Simulation summary

Calculations on Ga2AlAs3 (Imm2) (-0.8% biaxial strain in the (001) plane) with PBE+D3(BJ) yield a volume per atom of 23 Å³/atom.